| compound | symmetry | system | functional | remark | solution energy E_sol (elemental solute reference) [eV] |
|---|---|---|---|---|---|
| tetragonal YNi4As2 | P4_2/mnm | dilute Si solute | r2SCAN meta-GGA | it replaces As; with a chemical potential of -0.96 eV for the replaced atom | -1.04 |
| tetragonal Nb3Si2 | P4/mbm | dilute P solute | r2SCAN meta-GGA | it replaces Si; with a chemical potential of -0.3 eV for the replaced atom | -0.53 |
| Cr3Si-type triniobium aluminide | - | dilute As solute | r2SCAN meta-GGA | it replaces Al; with a chemical potential of -1.05 eV for the replaced atom | -1.79 |
| hexagonal Mo9Se11 | P6_3/m | dilute Al solute | r2SCAN meta-GGA | it replaces Mo; with a chemical potential of 0.0 eV for the replaced atom | 0.16 |
| orthorhombic Ni2Si (dinickel silicide) | Pnma | dilute Co solute | r2SCAN meta-GGA | it replaces Ni; with a chemical potential of -0.64 eV for the replaced atom | -0.36 |
| orthorhombic ScTi2N3 | Immm | dilute Ni solute | r2SCAN meta-GGA | it replaces Ti; with a chemical potential of -2.86 eV for the replaced atom | 1.37 |
| orthorhombic ordered TiGe0.5Si1.5 | C222_1 | dilute Ru solute | r2SCAN meta-GGA | it replaces Ti; with a chemical potential of -1.54 eV for the replaced atom | -0.87 |
| cubic Ta3Ni20B6 | Fm-3m | dilute Mg solute | r2SCAN meta-GGA | it replaces Ta; with a chemical potential of -1.67 eV for the replaced atom | -0.77 |